Simulation summary

Calculations on a defect pair of a strontium atom occupying a hafnium lattice site and a tantalum atom occupying a hafnium lattice site in hafnium zirconate in Pc, monoclinic (polar orthorhombic phase, Hf and Zr in alternate (001) planes, charge -2, spin 1/2, about C1 symmetry, nucleus: Zr with 7 O at 2.07 to 2.23 Å, 3.44 Å from the atom with the most spin) with HSE06 hybrid DFT (remark: not checked against measurements) yield a quadrupole interaction constant eQV_zz/h for zirconium-91 of -23.9 MHz and a η_Q of 0.84.
With rev-vdW-DF2, we obtain for 5-layer MoS2 with AbA CaC AbA CaC AcA stacking (registry given bottom first, anions in caps) (remark: not checked against measurements; this method probably binds layers somewhat too strongly) an interlayer binding energy E_b per interface of 22.68 meV/Å².
With DFT (PBEsol), we obtain for scandium-doped tetragonal ZrO2 (space group P42/nmc) with Sc on 12.5% of its cation sites and compensating vacancies on 3.12% of its O sites (in-plane lattice fixed to the polar phase's (001) plane at -2% biaxial strain, most stable orientation of this phase, one Zr28Sc4O62 special quasirandom structure) (remark: not checked against measurements) a pseudocubic short-axis length of 4.952 angstrom, an intermediate edge length of the pseudocubic cell of 5.114 angstrom and a pseudocubic long-axis length of 5.152 angstrom.
Calculations on S on N's site next to Si on Al's site in wurtzite AlN in P63mc (charge +1, spin 1/2, about Cs symmetry, nucleus: S with 3 Al at 2.23 to 2.27 Å and 1 Si at 2.30 Å, part of the defect, 2.3 Å from the atom with the most spin) with DD-PBE0 on HSE06 geometries (remark: the isotropic part lacks core polarization) yield a ³³S hfcc a_iso of 2.06 MHz and an anisotropic ³³S hyperfine parameter b (A∥ = a + 2b) of 0.39 MHz.
With PBEsol ΔSCF on r2SCAN+rVV10 geometries, we obtain for an O atom (bonded to 2 H, and to Zn of the surface; donating 2 H bonds to O) of intact adsorbed H2O on hydroxyl-covered wurtzite-type ZnO(0001) bearing 5.6 bridge-bonded OH groups per square nanometer (adsorbed at a surface density of 0.92 × 10¹⁴ per cm²) (remark: the slab has an unscreened polarization field; the slab's own field lowers the top's lines by roughly 0.2 eV against the substrate's; a bond of the surface opens) a binding energy E_b of the oxygen 1s level with respect to the vacuum level of the surface without adsorbates (calibrated to one measured line) of 535.38 eV and a XPS chemical shift of O 1s from the substrate component of 1.85 eV.
Calculations on antipolar orthorhombic (Pbca) HfO2 with La on 12.5% of the cation sites, Si on 6.25% of the cation sites and compensating vacancies on 3.12% of the O sites (stress-free, one quasi-random Hf26La4Si2O62 cell) with r2SCAN+rVV10 yield a La effective coordination number of 7.1, an average bond length of La of 2.427 angstrom, a Hf effective coordination number of 6.4, an average bond length of Hf of 2.124 angstrom, a Si effective coordination number of 4.4 and an average bond length of Si of 1.692 angstrom.
Calculations on a lithium interstitial defect in diamond (carbon) (neutral charge state with 1 unpaired electron) with HSE06 hybrid DFT (remark: from a small supercell, whose images affect the defect strongly) yield an on-site IFC of Li (softest axis) of 22.9 eV/Å², a middle eigenvalue of the on-site force-constant matrix of Li of 23.9 eV/Å² and an on-site IFC of Li (stiffest axis) of 35.2 eV/Å².
With LAK with a full core hole on r2SCAN geometries, we obtain for an O atom (neighbours Ga at 1.83 Å (which has 4 O), Ga at 1.85 Å (4 O), Zn at 1.97 Å (4 O)) in non-crystalline Ga-Zn oxide of metal composition Ga:Zn = 2:1 (melt-quench model no. 5, without defects, 1 eV smearing, energy calibration from the experimental ZnO peak position) (remark: not checked against measurements; a learned potential made the glass) an O K-edge absorption cross section at the 1st of 2 peaks of 1.09 Mb and a σ_peak (O K-edge, 2nd of 2 peaks) of 0.35 Mb.
With HSE06 hybrid DFT, we obtain for a threefold-coordinated Si atom with one dangling bond and three Si neighbours, near the interface between HfSiO4 and Si(001) (0.5 Å into the Si from interface 2, the lower (001) face of Si against HfSiO4, total charge 0, reaction: Si-Cl + H2O → Si-OH + HCl) (remark: one path at one site in one model; not checked against measurements) an initial-state energy relative to the isolated neutral passivated site and gas-phase H2O of -0.40 eV and an E_final − [E(isolated neutral passivated site) + E(H2O, gas)] of 0.92 eV.
With r2SCAN+rVV10, we obtain for the reaction O-TaCl4* + H2 → O-TaHCl3* + HCl (co-reactant's ligand exchange; following O-H* + TaCl5 → O-TaCl4* + HCl; the grafted Ta is bonded to one O and one OH of the surface) on α-cristobalite SiO2(101) slab with 4.9 single Si–OH groups per square nanometer of surface (1.63 nm² supercell) an equilibrium length of the product's newly created Ta-H bond of 1.73 angstrom.
Calculations on the reaction CH3CH2CH3* → CH3CH2CH2* + H* on Co/Si-terminated CoSi2(110) with optB88-vdW//rev-vdW-DF2 (remark: the same calculation in rev-vdW-DF2 missed its lab check) yield an activation energy from the adsorbed reactant of 1.05 eV and a transition-state energy relative to the gas-phase reactant of 0.60 eV.
Calculations on Al on La's site next to F on O's site in hexagonal La2O3 in P-3m1 (charge +1, at a 6-fold site of O, Cs symmetry, local vibrational mode: the 3rd highest of 4, mostly of atoms other than the defect's Al and F) with r2SCAN meta-GGA (remark: its lab check passed, but had no case like this) yield a harmonic wavenumber shift Δν for ¹⁸O-for-¹⁶O substitution at one oxygen atom 1.81 Å from the defect's aluminum of -12.5 1/cm.
Calculations on the reaction chd* → cyclo[CH2CHCHCHCHCH]* + H* on Mo(110) precovered with 2.7 CH2CHCH2 per nm² (1.12 nm² cell, chd: 1,3-cyclohexadiene) with rev-vdW-DF2 (remark: this method missed its lab check on clean surfaces' barriers; the layer rearranges into a higher form than its reference, and a lower one may exist) yield an activation energy from the adsorbed reactant of 0.16 eV and a difference in gas-referenced transition-state energy between the covered and clean surfaces (covered − clean) of 0.81 eV.
Calculations on P42/nmc tetragonal HfO2 containing 6.25% aluminum and 3.12% molybdenum on the metal sites (zero external stress, random alloy modelled by one Hf29Al2MoO64 SQS) with r2SCAN+rVV10 (remark: the tetragonal cell is distorted, and is tetragonal only on average) yield an average volume per cation of 33.21 Å3.
Calculations on Zn and Hf co-doped wurtzite AlN (8.33% and 8.33% of cation sites, respectively) ((0001) thin film, in-plane biaxial strain +3%, one Al40Zn4Hf4N48 quasirandom supercell, homogeneous ferroelectric switching along the path through the planar h-BN-like configuration) with r2SCAN+rVV10 (remark: not checked against measurements) yield an activation barrier for ferroelectric switching of 170.0 meV per formula unit, an energy offset of the reversed-polarization state from the starting state, without dopant migration of -1.4 meV per formula unit and a ferroelectric polarization P_s along c, half of the total reversal 2P_s of 109.9 μC cm⁻².
With r2SCAN meta-GGA, we obtain for C2/m β-Ga2O3 with 4.17% Lu-for-Ga substitution (1.6×10²¹ dopants per cm³) (uncharged dopants in a regular array, each next to 6 oxygen atoms, r2SCAN lattice as before doping, mirror-only site symmetry, SOC ignored) (remark: not checked against measurements) a CB velocity ratio (doped/undoped, corrected for zone folding, at the E_F expected for 1 e⁻ per dopant) of 1, a fraction of spectral weight remaining in the unfolded conduction band at the one-electron-per-dopant filling level of 96 %, a Lu-projected weight of the conduction band at the E_F expected for one electron per dopant of 0.8 % and a projection of the pristine host conduction band onto the atom the dopant replaces, at the Fermi energy assuming one electron per dopant of 2.0 %.